Simulation summary

Ba3Ti2SnO9 in Cmm2, neutral Sn-on-Ti antisite, 30-atom cell, from the pure elements by r2SCAN → E_form 4.83 eV
orthorhombic TiV5 in No. 65, (100)-oriented surface, 8.6 Å slab by HSE06 → mean density of states in a window of roughly ±0.2 eV centred on EF 0.898 states/eV per atom
Y6N5F, (010) film, about 10 Å thick ({110} on the underlying cubic axes) by PBEsol → lattice constant a 5.948 Å, b 5.957 Å, mean nearest-neighbour (NN) spacing 2.286 Å, out-of-plane distance between the outermost atoms 8.984 Å
triclinic Cd8S4SeTe3 in No. 1, neutral S monovacancy (V_{S}) (site 1 of 4), 32 atoms/cell by HSE06 → calculated width of the largest electronic gap close to EF 1.238 eV, calculated gap between the highest occupied and lowest unoccupied levels 1.238 eV
trigonal CaBi2O6 in No. 162 by AM05 → average electron effective mass 0.35 m₀
hexagonal Sc2ZrAl6 in No. 191, neutral Al on the Sc site (Al_{Sc}), 54 atoms/cell by r2SCAN → mean outward NN displacement Δr around the defect -0.066 Å, maximum atomic displacement in the host lattice 0.154 Å
In5Ga2P3Sb4 in Cm, Si substituting for In (site 3 of 5), 1 in 15 by HSE06 → calculated gap between the highest occupied and lowest unoccupied levels 0.000 eV
monoclinic In5AsSb4 in No. 8 by PBEsol (remark: without LO-TO splitting) → highest Γ-point phonon frequency 204 cm⁻¹
tetragonal Ba5Sr4Mg in No. 123 by BEEF-vdW (remark: doubtful: it includes the strain energy of another functional's geometry) → heat of formation 0.00 eV/atom
monoclinic FeCoNi3Pt3 in No. 12 by HSE06 → mean density of states in a window of roughly ±0.4 eV centred on EF 0.254 states/eV per atom, spin polarization near the Fermi level -22.91 %, GH 63.17 GPa, E_VRH 169.9 GPa, highest spin magnetic moment among all atomic sites 3.588 μ_B, Poisson's ratio (Voigt–Reuss–Hill average) 0.345
Ag2Sn3Se8 in C2/m, (110) surface, 13.0 Å film by HISS → ionization potential 6.06 eV
La2Pt3NiIn2 in P3m1, (11-20) surface, 9.1 Å film by r2SCAN → calculated band gap 0.00 eV